DFT results

Task: estimate the hybrid DFT (HSE06) result for Hf incorporated on the Mo sublattice in A15 Mo3Sn [Pm-3n, no. 223] (1 out of 24).
Answer: DOS within ~0.4 eV of EF 0.444 states/eV per atom